{"formula": "clean W(100)", "case": "one impact of a neutral 25 eV He atom, incident along the normal, on a line that passes 0.55 Å from W at the top and 1.49 Å from W 1.5 Å below the top, slab at 0 K, at the moment of the greatest force on the projectile", "xc": "RPBE on r2SCAN geometries", "remark": "not checked against measurements; one trajectory, not a mean", "potential energy change ΔE_pot from the resting slab and far-off projectile [eV]": 18.92}
{"formula": "gaseous FeI2", "case": "name: iron diiodide", "xc": "binary-encounter-Bethe (BEB) theory on G0W0 levels//ωB97X-D3(BJ)", "remark": "not checked against measurements", "total EI cross section (70 eV) [Å²]": 14.2, "total EI cross section (100 eV) [Å²]": 13.2, "total EI cross section (200 eV) [Å²]": 10.1, "total EI cross section (500 eV) [Å²]": 5.85, "total EI cross section (1000 eV) [Å²]": 3.56}
{"formula": "cobalt aluminide (CoAl)", "sg": "Pm-3m, cubic", "case": "in tension along [100], other stresses relaxed", "xc": "r2SCAN", "remark": "run without spin, though a magnetic state lies lower at the highest stress", "Cauchy stress at 1% tensile strain [GPa]": 2.59, "Cauchy stress at 2.5% tensile strain [GPa]": 5.77, "Cauchy stress at 5% tensile strain [GPa]": 10.0, "Cauchy stress at 7.5% tensile strain [GPa]": 13.2, "Cauchy stress at 10% tensile strain [GPa]": 15.9, "Cauchy stress at 12.5% tensile strain [GPa]": 18.1}
{"formula": "an extra Rh atom in amorphous LaAlO3", "case": "charge 0, mean over cells' lowest sites", "xc": "r2SCAN", "remark": "this method missed its lab check; a learned potential made the glass", "dNN of Rh [angstrom]": 2.11}
{"formula": "hafnium-doped α-Ga2O3 (R-3c), 6.25% Ga-site substitution, 2.6×10²¹ cm⁻³", "case": "periodic array of neutral dopants, at the undoped r2SCAN lattice", "xc": "r2SCAN", "remark": "the same calculation in HSE06 missed its lab check", "change in the electron optical mass on including SOC (rigid bands of the undoped host filled with as many electrons) [%]": 0.0}
{"formula": "hydroxylated α-Al2O3(0001), with 15.3 bridging OH per nm²", "case": "band of the symmetric C-H stretch of CH3 bonded to N (2 modes per cell) at the reacting site before the step O-H* + O-SiMe2(NMe2)* → (O)2SiMe2* + HNMe2 (earlier: SiMe2(NMe2)2 binds at O-H and loses NMe2 as HNMe2), 1.4 nm² cell", "xc": "PBEsol", "remark": "not checked against measurements; rough, from few k-points", "infrared band strength per cell, summed over the two in-plane axes [km/mol]": 94}
{"formula": "gaseous W(CH3C(O)O)F5", "xc": "ωB97X-D3(BJ)", "μ [D]": 2.75}
{"formula": "gaseous HfCp(NMe2)", "case": "name: (cyclopentadienyl)(dimethylamido)hafnium", "xc": "binary-encounter-Bethe (BEB) theory on G0W0 levels//ωB97X-D3(BJ)", "remark": "not checked against measurements; spin-contaminated", "total EI cross section (8 eV) [Å²]": 1.25, "total EI cross section (10 eV) [Å²]": 2.92, "total EI cross section (12 eV) [Å²]": 4.85, "total EI cross section (15 eV) [Å²]": 7.99, "total EI cross section (20 eV) [Å²]": 13.7, "total EI cross section (30 eV) [Å²]": 21.4}
{"formula": "gas-phase ligand exchange Mo(CH2CHCH2)Cp(CO)2 + Al(C2H5)3 → Mo(C2H5)Cp(CO)2 + Al(CH2CHCH2)(C2H5)2", "xc": "PW6B95-D3(BJ)//ωB97X-D3(BJ)", "remark": "not checked against measurements", "activation enthalpy at 298 K relative to the separated reactants on the singlet surface [kJ mol⁻¹]": 97.1}
{"formula": "OH-terminated α-cristobalite SiO2(101) with 4.9 OH nm⁻² as single silanols", "case": "reaction O-Sn(OMe)3* + NH3 → O-Sn(NH2)(OMe)2* + MeOH (co-reactant's ligand exchange; following O-H* + Sn(OMe)4 → O-Sn(OMe)3* + MeOH; the grafted Sn is bonded to one O and one OH of the surface), 1.63 nm² cell", "xc": "transition-state theory on rev-vdW-DF2//r2SCAN+rVV10", "remark": "r2SCAN+rVV10 missed its lab check on barriers; the products lie above the transition state", "log10 surface reaction rate constant (s⁻¹, from the adsorbed state, 100 °C)": 6.8, "log10 surface reaction rate constant (s⁻¹, from the adsorbed state, 200 °C)": 8.1, "log10 surface reaction rate constant (s⁻¹, from the adsorbed state, 300 °C)": 9.0, "log10 surface reaction rate constant (s⁻¹, from the adsorbed state, 400 °C)": 9.6}
{"formula": "gallium nitride (GaN)", "case": "Ca–Cd complex (CaGa–CdGa), net spin 1 μB at charge +1 and 0 μB at charge 0", "xc": "HISS", "remark": "the spin is unsure; may be a broken-symmetry spin state; such values missed their lab check", "0 K emission peak width (FWHM) for capture of a CBM electron by the +1 charge state [eV]": 0.42}
{"formula": "rhombohedral perovskite lanthanum aluminate", "case": "Hf–vacancy complex (HfAl–VO), in its lowest form at each charge", "xc": "DD-r2SCAN", "remark": "rough, as the host's stress is far from linear; the supercell may bias an open shell's anisotropy; not checked against measurements", "lowest eigenvalue of the elastic dipole tensor in charge state -1, with the Fermi level at the VBM (positive for lattice expansion) [eV]": 15.2, "intermediate principal value of the elastic dipole tensor (positive = expansive) for charge state -1, Fermi level at the VBM [eV]": 17.6, "largest principal elastic dipole component, q = -1, Fermi level referenced to and set at the VBM (positive sign for lattice dilation) [eV]": 20.6}
{"formula": "amorphous ternary oxide containing indium and zinc in a mole ratio of 1 to 5", "case": "O atom (bonded to 3 Zn; to 4 Zn without the defect; 3.76 Å from the defect) at an O vacancy holding one H (charge +1; as H on metal; the missing O was bonded to 1 In and 3 Zn; nearest metals In at 2.0 Å, Zn at 2.1 Å, Zn at 2.3 Å, Zn at 3.1 Å and Zn at 3.2 Å)", "xc": "r2SCAN", "remark": "such values missed their lab check; a learned potential made the glass", "¹⁷O quadrupole coupling constant (C_Q) [MHz]": 4.63, "asymmetry parameter η of the electric field gradient tensor": 0.59}
{"formula": "O vacancy near the interface of HfO2/SiO2 on the Si(001) substrate", "case": "0.9 Å into the amorphous HfO2 from interface 3, the second interface of SiO2 with HfO2, at a site bonded to 2 Hf + 1 Si", "xc": "r2SCAN", "remark": "one site in one model; one charge is only metastable; the same calculation in HSE06 missed its lab check", "ε(+1/0) − E_VBM, Si [eV]": -0.49}
{"formula": "adsorbed H2 on a fluorinated wz-ZnO (10-10) surface carrying 11.9 F atoms per nm²", "case": "coverage 0.75 per nm², intact", "xc": "HSE06-D3//r2SCAN+rVV10", "remark": "not checked against measurements; the surface is metastable, as it has a lower form", "adsorption energy, negative when adsorption is favourable [eV]": -0.10}
{"formula": "the reaction CHOH* → CH* + OH* on Al/Ru-terminated RuAl(110)", "xc": "r2SCAN+rVV10//rev-vdW-DF2", "remark": "the same calculation in rev-vdW-DF2 missed its lab check; the slab's lower magnetic state isn't used", "activation energy from the adsorbed reactant [eV]": 0.03}
{"formula": "N-vacancy defect near the interface between HfO2 and GaN(0001)", "case": "0.9 Å into the GaN from interface 2, the N face, (000-1), of GaN against HfO2, at a site bonded to 3 Ga + 1 Hf", "xc": "HSE06", "remark": "one site in one model; one charge is only metastable; this method missed its lab check", "Fermi level position above the GaN VBM where the stable charge state changes between -1 and -2 [eV]": 3.76, "thermodynamic transition level (-1/-2), energy below the conduction band edge of GaN [eV]": -0.55, "-1/-2 trap level above the valence band edge of amorphous HfO2 [eV]": 4.44, "trap depth below the conduction band of amorphous HfO2, -1/-2 transition [eV]": 1.12, "Fermi level position above the GaN VBM where the stable charge state changes between -1 and -3 [eV]": 3.57, "thermodynamic transition level (-1/-3), energy below the conduction band edge of GaN [eV]": -0.36}
{"formula": "amorphous mixed oxide of indium, gallium and zinc in the atomic proportions 3:2:1", "case": "O atom (bonded to 2 In and 2 Ga; 2.64 Å from the defect) at an O vacancy holding one H (charge +1; as H on metal; the missing O was bonded to 1 In, 1 Ga and 1 Zn; nearest metals Ga at 1.8 Å, Zn at 1.9 Å, In at 2.3 Å, Ga at 3.2 Å and Ga at 3.5 Å)", "xc": "LAK on r2SCAN geometries", "remark": "such values missed their lab check; a learned potential made the glass", "¹⁷O quadrupole coupling constant (C_Q) [MHz]": 4.13}
{"formula": "clean Pd(111)", "case": "reaction H2O → OH* + H* (dissociative adsorption), 1.05 nm² cell", "xc": "r2SCAN+rVV10", "remark": "this method missed its lab check on barriers; r2SCAN+rVV10's magnetism here may be an artefact", "ΔE‡ (from the adsorbed state) [eV]": 1.19, "transition-state energy relative to the separated reactants [eV]": 0.67, "Ea,rev [eV]": 0.81}
{"formula": "polar orthorhombic (Pca21) HfO2 with Sc on 6.25% of the cation sites and W on 3.12% of the cation sites", "case": "stress-free, one quasi-random Hf29Sc2WO64 cell, uniform polarization reversal with the polar and spacer layers swapping roles", "xc": "PBEsol", "remark": "the same calculation in r2SCAN+rVV10 missed its lab check; another path to the same state is lower; real films switch at far lower fields", "Ec (intrinsic, max. path slope, forward) [MV/cm]": 15.4, "theoretical intrinsic coercivity from the steepest slope of the polarization-reversal path, backward [MV/cm]": 14.5}
{"formula": "gaseous BeCl2 in the saturated vapor over solid BeCl2", "case": "framework structure, space group I41/acd, 16 formula units per primitive cell", "xc": "r2SCAN-D4//rev-vdW-DF2", "remark": "the same calculation in rev-vdW-DF2 missed its lab check on differences between like compounds; melting and decomposition are ignored", "gas-phase mole fraction at the 1 Torr saturation temperature": 0.59}
{"formula": "hexagonal La2O3", "sg": "P-3m1", "case": "Hf on La's site next to interstitial O, charge 0, spin 1/2, about Cs symmetry, nucleus: La with 7 O at 2.33 to 2.92 Å, 5.27 Å from the atom with the most spin", "xc": "HSE06", "remark": "this charge is never the stable one; the isotropic part lacks core polarization", "¹³⁹La isotropic hyperfine coupling constant [MHz]": -5.94, "anisotropic ¹³⁹La hyperfine coupling constant b (A∥ = a + 2b) [MHz]": 0.53}
{"formula": "ZnTe (space group F-43m) doped with 5.6×10²⁰ cm⁻³ I occupying 3.12% of the Te sublattice", "case": "periodic array of neutral dopants, at the undoped r2SCAN+rVV10 lattice, no spin-orbit coupling", "xc": "HSE06 on r2SCAN geometries", "remark": "not checked against measurements; the sampled k-points may miss some valleys", "Fermi level position above the CBM [eV]": 0.622}
{"formula": "amorphous ternary oxide containing gallium and zinc in a mole ratio of 1 to 2", "case": "O atom (bonded to 1 Ga and 3 Zn; 2.76 Å from the defect) at an O vacancy with one H 3.9 Å away (charge -1; as H on metal; the missing O was bonded to 1 Ga and 3 Zn; the metals nearest to the vacant site are Zn at 1.5 Å, Zn at 1.6 Å, Zn at 1.8 Å, Zn at 2.0 Å and Zn at 3.3 Å)", "xc": "r2SCAN", "remark": "such values missed their lab check; a learned potential made the glass; metals trap two of the electrons, and in HSE06 such forms are almost never as stable as charge +1", "¹⁷O quadrupole coupling constant (C_Q) [MHz]": -1.91, "asymmetry parameter η of the electric field gradient tensor": 0.89}
{"formula": "a Si vacancy with added H near the interface of Si3N4 on Si(001)", "case": "1.2 Å into the Si from interface 1", "xc": "HISS", "remark": "one site in one model; includes a wider rearrangement of the stack; its rebonding leaves an atom further out short of a bond; the passivant doesn't stay bonded at the defect; its depth differs with its charge; not checked against measurements", "Eb(H) at constant q = 0 (vs. free H atom, Eb > 0 means bound) [eV]": 2.68}
{"formula": "amorphous ternary oxide containing indium and gallium in a mole ratio of 1 to 2", "case": "Ga atom (bonded to 5 O at 1.87 to 2.09 Å), defect-free, quenched sample 4", "xc": "LAK on r2SCAN geometries", "remark": "such values missed their lab check; a learned potential made the glass", "⁷¹Ga quadrupolar coupling constant C_Q [MHz]": 10.0}
{"formula": "H at an O vacancy near the interface of amorphous Al2O3 with SnO(001)", "case": "1.1 Å into the amorphous Al2O3 from interface 1", "xc": "r2SCAN+rVV10", "remark": "one site in one model; one charge is only metastable; the same calculation in HSE06 missed its lab check", "Fermi level position above the SnO VBM where the stable charge state changes between 0 and -1 [eV]": 0.42}
{"formula": "monoclinic HfO2", "sg": "P21/c", "case": "Al on Hf's site next to In on Hf's site, charge -1, spin 1/2, about C1 symmetry, nucleus: Hf with 7 O at 2.04 to 2.25 Å, 6.69 Å from the atom with the most spin", "xc": "PBEsol on HSE06 geometries", "remark": "this charge is never the stable one", "N↑ − N↓ in the atom's Voronoi cell [electrons]": 0.001}
{"formula": "amorphous Ga2O3", "case": "Ga atom (neighbours O at 1.83, 1.87, 1.87 and 1.88 Å; nearest metal Ga at 2.97 Å; 4.08 Å from the defect) at an O vacancy with one H 3.4 Å away (charge 0; as H on metal; the missing O was bonded to 3 Ga; the metals nearest to the vacant site are Ga at 2.2 Å, Ga at 2.4 Å, Ga at 2.6 Å, Ga at 3.1 Å and Ga at 3.3 Å)", "xc": "r2SCAN", "remark": "a learned potential made the glass; this form is never the stable one in HSE06", "site-projected s spin magnetisation (PAW sphere) [electrons]": 0.002, "p-orbital spin population in the atom's PAW sphere [electrons]": 0.003, "d-orbital spin population in the atom's PAW sphere [electrons]": 0.001}
{"formula": "BP (F-43m) at 6.25% O occupancy of the P site (2.7×10²¹ O atoms per cm³)", "case": "periodic array of neutral dopants, at the undoped r2SCAN lattice, site symmetry 3m, no spin-orbit coupling", "xc": "TASK on r2SCAN geometries", "remark": "not checked against measurements", "magnetic moment per impurity atom [μ_B]": 1, "magnetisation projected onto the O atom [μ_B]": 0.03, "moment carried by the atoms neighbouring oxygen [μ_B]": 0.36}
{"formula": "bare Re(0001)", "case": "ordered monolayer of the carboxylic acid C5H10O2 (R-COOH → RCOO* + ½ H2, R = butyl), 5.08 molecules per nm², 1 per cell", "xc": "BEEF-vdW on rev-vdW-DF2 geometries", "remark": "not checked against measurements", "ΔE_rxn per molecule (vs uncoated surface + gas, negative if favourable) [eV]": -1.39, "work function of the bare surface [eV]": 5.22}
{"formula": "rhodium aluminide (RhAl)", "sg": "Pm-3m, cubic", "case": "Zn diffusion via vacancies, on Al's site, paired with a vacancy of Al", "xc": "r2SCAN", "remark": "not checked against measurements", "solute–vacancy binding enthalpy at 0 K (positive when the pair is bound) [eV]": -0.08}